Computed values

clean anatase TiO2(101) surface, Cl atom (bonded to Hf, and to Ti of the surface; one of 3 alike) of intact adsorbed HfCl4, coverage 0.86 per nm² by r2SCAN+rVV10 => length of the Cl–Hf bond 2.56 Å, distance from adsorbate Cl to the bonded surface Ti atom 2.48 Å, vertical position with respect to the top non-H surface atom prior to adsorption 1.6 Å